Calculated properties

With DFT-LDA, we obtain for Pt2FeMg (No. 123) a magnetic moment of 0.85 μB/atom.